Computed values

Crystal  Space group  System  Theory  Remark  Result
BiCuPd₁₄  Amm2  neutral Cu_Pd (site 2 of 7), 32-atom supercell, referenced to the pure elements  AM05  doubtful: it includes the strain energy of another functional's geometry  formation energy -0.15 eV
Mo₂W₂NbS₁₀  -  neutral V_S (next to 2 Mo and 1 W) in a sheet, calculated in a cell of 30 atoms  r²SCAN  -  theoretical largest eigenvalue gap in the neighborhood of the Fermi level 0.745 eV; theoretical energy gap between occupied and unoccupied states 0.000 eV
V₂WNbS₈  Pmm2  neutral Nbᵢ, calculated in a cell of 24 atoms  PBEsol+DMFT  -  largest long-lived d-shell local moment in the paramagnetic state 0.209 μB; maximum equal-time d-shell moment 1.839 μB
SnGeSe₃  P2₁/c  -  LDA  -  theoretical lowest direct band-gap energy E_dir 1.031 eV
BaLi₂GeO₄(100) surface  I-42m  13.4 Å thick film  HSE  -  theoretical VBM–CBM gap 4.53 eV
Ba₃SiCl₂(100) surface  Immm  11.7 Å thick film  LDA  doubtful: it includes the strain energy of another functional's geometry  γ_surf 0.59 J/m²
SnPbSe₂(11-20) surface  R-3m  8.5 Å thick film  GGA-PBEsol  -  conduction band minimum below the vacuum level 3.81 eV
thorium(IV) nitride  R-3m  neutral Nᵢ, calculated in a cell of 28 atoms  SOGGA  doubtful: the moment doesn't fit the electron count, so bands are partly filled on this k-mesh  total spin moment m_s of the cell 0.554 μB; maximum atom-resolved spin moment 0.093 μB
Mo₂W₃S₅Se₅  Cm  freestanding sheet, number of layers: 1  rVV10  -  theoretical lowest direct band-gap energy E_dir 1.535 eV
Cd5S2Se2Te  P1  -  r²SCAN  -  a-axis lattice constant 4.326 Å; b 6.085 Å; c lattice constant 11.46 Å
HfPtPd2  Cmcm  -  HSE12s  -  density of states within about 0.2 eV of the Fermi energy 0.238 states/eV per atom
Cr₃Nb₃C  Fd-3m  Ta_Nb, 1 in every 12 substituted  AM05  doubtful: it includes the strain energy of another functional's geometry  substitution energy E_sub -0.25 eV
HgTe  F-43m  Sb substituting for Hg, 25% Sb  r²SCAN-L  -  theoretical energy gap between occupied and unoccupied states 0.000 eV
ZnLiBO₃  P-1  Si_B (site 2 of 2), 1 in every 8 substituted  HSE  -  theoretical largest eigenvalue gap in the neighborhood of the Fermi level 4.919 eV; theoretical energy gap between occupied and unoccupied states 0.000 eV
NaH₄AsO₅  P2₁/m  N_O (next to 1 As and 3 H), 10% N doping  HSE  -  theoretical energy gap between occupied and unoccupied states 2.452 eV; total spin moment m_s of the cell 1 μB; maximum atom-resolved spin moment 0.577 μB
potassium niobate  P4mm  C_O (next to 1 Nb), 1 in every 18 substituted  HSE  -  total spin moment m_s of the cell 2 μB; maximum atom-resolved spin moment 1.153 μB